DFT results

formula & system & theory & remark & thermodynamic threshold energy at 0 K [eV] \\
\hline
the gas-phase dissociative ionization e⁻ + thd → (CH3)3CCCHC(O)C(CH3)3⁺ + O + 2 e⁻ & parent molecule: the neutral radical of the 2,2,6,6-tetramethyl-3,5-heptanedionato ligand & PBE0-D3(BJ)//ωB97X-D3(BJ) & not checked against measurements & 12.22 \\